DFT results

Calculations on the reaction Rh(EtCp)(chd)* + H* → Rh(chd)* + EtCpH* on Rh(111) precovered with 10.2 H per nm² (1.57 nm² cell, EtCpH: 1-ethylcyclopentadiene, chd: 1,3-cyclohexadiene) with optB88-vdW//rev-vdW-DF2 (remark: the same calculation in rev-vdW-DF2 missed its lab check on clean surfaces' barriers; the path may rise further; only an estimate, as no saddle converged) yield an activation barrier from the separately adsorbed reactants of 0.99 eV. With rev-vdW-DF2, we obtain for the reaction Ru(Me-amd)2(CO)2* + O* → Ru(Me-amd)2(CO)* + CO2* on Ru(10-15) precovered with 5.9 O per nm² (1.69 nm² cell, Me-amd: N,N'-dimethylacetamidinate) (remark: this method missed its lab check on clean surfaces' barriers; the layer rearranges into a higher form than its reference, and a lower one may exist; the search may have missed a lower arrangement of the layer; the barrier may be too low, as DFT didn't follow the whole path; DFT didn't follow the whole path) an activation barrier from the separately adsorbed reactants of 1.63 eV. With r²SCAN+rVV10//rev-vdW-DF2, we obtain for the reaction Si₃H₈(a) + Br(a) → SiH₃SiH₂SiH₂(a) + HBr(a) on Si-terminated (112) tetragonal MoSi₂ precovered to 6.5 Br per nm² (surface cell area 1.24 nm²) (remark: the same calculation in rev-vdW-DF2 missed its lab check on clean surfaces' barriers; the surface itself rearranges; the layer has a lower arrangement that the search missed; the barrier may be too high, as the path starts above the reactants' lowest state; the layer rearranges into a higher form than its reference, and a lower one may exist) an activation barrier from the separately adsorbed reactants of 2.32 eV. Calculations on the reaction Zr(CH3O)(MeCp)2(CH3)* + H* → Zr(MeCp)2(CH3)* + CH3OH* on Al-terminated D023-ZrAl3(110) with r²SCAN+rVV10//rev-vdW-DF2 (remark: the same calculation in rev-vdW-DF2 missed its lab check; the saddle is only one stage's, and another may be higher; the barrier may be too low, as DFT didn't follow the whole path; DFT didn't follow the whole path) yield an activation barrier from the separately adsorbed reactants of 2.24 eV. Calculations on the reaction Ti(N(CH3)2)2Cl2* + SiH3* → Ti(N(CH3)2)2Cl* + SiH3Cl* on Si/Ti-terminated Ti5Si3(0001) with RPBE//rev-vdW-DF2 (remark: the program warned about an electronic state; the barrier may be too low, as DFT didn't follow the whole path; the barrier may be far too high, as the path may not begin at the reactant's lowest pose) yield an activation barrier from the separately adsorbed reactants of 0.97 eV. Calculations on the reaction Ir(CH2CHCHCH2)(Cp)* + O* → Ir(CH2CHCCH2)(Cp)* + OH* on Ir(211) with rev-vdW-DF2 (remark: this method missed its lab check; the barrier may be far too high, as the path may not begin at the reactant's lowest pose) yield an activation barrier from the separately adsorbed reactants of 1.70 eV. With optB88-vdW//rev-vdW-DF2, we obtain for the reaction MoH2(EtCp)2* + O* → MoH2(EtCp)* + cyclo[C(CH2CH3)(O)CHCHCHCH]* on Mo(110) precovered with 9.1 O per nm² (1.75 nm² cell) (remark: the same calculation in rev-vdW-DF2 missed its lab check on clean surfaces' barriers; an adsorbate's ring lies on the surface, and has nearly left its metal; the barrier may be too low, as DFT didn't follow the whole path; DFT didn't follow the whole path) an activation barrier from the separately adsorbed reactants of 1.86 eV. With r²SCAN+rVV10//rev-vdW-DF2, we obtain for the reaction Ni(iPr-amd)* + H* → Ni* + HiPr-amd* on Ni/Si-terminated NiSi(010) (axes b < a < c) (HiPr-amd: N,N'-diisopropylacetamidine, iPr-amd: N,N'-diisopropylacetamidinate) (remark: the same calculation in rev-vdW-DF2 missed its lab check) an activation barrier from the separately adsorbed reactants of 1.66 eV.